Computed values

Q: What does HSE06@PBE give for an atomically thin sheet of CdPb3O4 (cadmium lead oxide) (biaxial in-plane strain ε = +2.4%)?
A: The theoretical band gap is 2.52 eV.

Task: estimate the PBE result for trigonal VSe2 (vanadium selenide) (P-3m1) (at the lattice parameters of SnSe2).
Answer: theoretical band gap 0.00 eV

Task: estimate the r2SCAN+rVV10 result for SnZnO2 (P4mm) (at 1.5 GPa).
Answer: theoretical band gap 1.45 eV

Q: What does PBE0@PBE give for an atomically thin sheet of WMoTe4 (tungsten molybdenum telluride) (biaxial in-plane strain ε = +1%)?
A: The theoretical band gap is 2.26 eV.